crystal  space group  functional  volume that the moments add [%]  magnetic deformation [%]
Cr₂TiH₆  Immm  r2SCAN  11.75  2.46
Tc₂Os₂Sr₃O₁₂  C2  r2SCAN  1.03  0.31
Fe2NiB3  P21/m  r2SCAN  4.19  2.46
CoZrCaSi  P4/nmm  r2SCAN  2.71  1.09